{"compound": "CuNiF4", "space_group": "Cmmm", "system": "+3% uniaxial strain along [100], other dimensions held", "method": "PET-OMat-S (machine-learned potential)", "E_strained − E_unstrained [meV/atom]": 5.840, "tension-positive uniaxial stress [GPa]": 5.205}
{"compound": "O4TiW", "space_group": "#47", "system": "ε_biax = +3% in the (100) plane", "method": "GGA-PBEsol", "near-Fermi-level density of states (DOS, window half-width ≈ 0.4 eV) [states/eV per atom]": 0.413, "E_strained − E_unstrained [meV/atom]": 24.10, "direction-averaged in-plane stress σip (positive for tension) [GPa]": 12.03}
{"compound": "HfN4Nb3", "space_group": "#166", "method": "r²SCAN", "remark": "doubtful: it includes the strain energy of another functional's geometry", "formation energy from the elements [eV/atom]": -1.37}
{"compound": "Al2N3Sc", "space_group": "#186", "system": "+2.25% [1-100]/[11-20] shear strain", "method": "r²SCAN", "static relative permittivity": 10.1}
{"compound": "AsClFe2", "system": "2D sheet", "method": "GGA-PBEsol", "a-axis length [Å]": 3.394, "mean nearest-neighbour distance [Å]": 2.404, "thickness t measured between outermost atomic centres [Å]": 3.416}
{"compound": "LaNaO12Sr2Ti4", "space_group": "#111", "system": "ε_biax = -1.6% in the (001) plane", "method": "GGA-PBE", "cell volume per atom [A^3/atom]": 11.8}
{"compound": "AlMo", "space_group": "#65", "system": "uniaxially strained by +4.5% along [100]", "method": "r²SCAN", "remark": "without LO-TO splitting", "highest phonon wavenumber at q = 0 (without LO–TO splitting) [1/cm]": 359}
{"compound": "InGaAl2Sb4", "space_group": "P-4m2", "method": "GGA-PBE", "formation energy from the elements [eV/atom]": -0.15}